First-principles data

an O vacancy with added 2 H near the interface of amorphous Al2O3 on ZnO(11-20), 0.5 Å into the ZnO from interface 1
functional: DFT-HSE06
remark: one site in one model; shallow levels aren't counted; the passivant doesn't stay bonded at the defect; a nearby site is lower; a lower state of another sort isn't counted
stable charge state at the VBM of ZnO: 4 e
q (EF at ZnO CBM): 2 e